According to LDA, elemental selenium (Se) (space group R-3m) (under 1 GPa) (remark: doubtful: it includes the strain energy of another functional's geometry) has an enthalpy relative to the P3221 structure of 63.50 meV/atom.